With DFT-PBEsol, we obtain for a 5-atom Zn cluster on bare RuAl(110) (unreacted with the surface) (remark: the same calculation in r2SCAN+rVV10 missed its lab check) an energy of the heaped or upright form less the flat-lying form of 1.33 eV.
With r2SCAN+rVV10, we obtain for antimony cluster (n = 4) on a monolayer MoTe2 support (unreacted adsorbed state) (remark: this method missed its lab check) an energy of the heaped or upright form less the flat-lying form of -1.58 eV.
With rev-vdW-DF2, we obtain for an adsorbed 4-atom W cluster on the clean hexagonal La2O3 (0001) facet (unreacted adsorbed state) (remark: the same calculation in r2SCAN+rVV10 missed its lab check) an energy of the heaped or upright form less the flat-lying form of 0.70 eV.
Calculations on a 4-atom Bi cluster on bare MgO(100) (unreacted with the surface) with DFT-PBEsol (remark: the same calculation in r2SCAN+rVV10 missed its lab check) yield an energy of the heaped or upright form less the flat-lying form of -1.70 eV.
With r2SCAN+rVV10, we obtain for the Al_2 cluster on α-cristobalite SiO2(101) (2.4 OSiMe3/nm², 2.4 OH/nm²) (unreacted adsorbed state) (remark: this method missed its lab check; may include a change of the surface itself; an atom lies within the surface; the flat form isn't level) an energy of the heaped or upright form less the flat-lying form of -0.20 eV.
With r2SCAN+rVV10, we obtain for 6-atom Co cluster on clean Si(100), p(2×2) asymmetric-dimer reconstruction (unreacted adsorbed state) (remark: this method missed its lab check; an atom lies within the surface; a larger cell may hold a lower, longer shape; rests on an intact structure that is metastable against reacting with the surface; its magnetic state differs between methods; the flat form isn't level) an energy of the heaped or upright form less the flat-lying form of -0.94 eV.
Calculations on a 3-atom Zn cluster on bare Ta-terminated θ-TaN(0001) (unreacted adsorbed state) with RPBE (remark: the same calculation in r2SCAN+rVV10 missed its lab check; the heaped form may be barely stable, or a saddle) yield an energy of the heaped or upright form less the flat-lying form of 1.08 eV.
With rev-vdW-DF2, we obtain for a 4-atom Re cluster on bare monoclinic HfO2(-111) (unreacted with the surface) (remark: the same calculation in r2SCAN+rVV10 missed its lab check; rests on an intact structure that is metastable against reacting with the surface) an energy of the heaped or upright form less the flat-lying form of 0.37 eV.